{"formula": "monoclinic Mo2Fe3Co2Ni3", "sg": "Pm, No. 6", "case": "1 + 1 superlattice", "xc": "GGA-PBEsol", "mean interatomic distance between iron and its 14 nearest neighbouring atoms [Å]": 2.674, "mean interatomic distance between nickel and its 14 nearest neighbouring atoms [Å]": 2.668}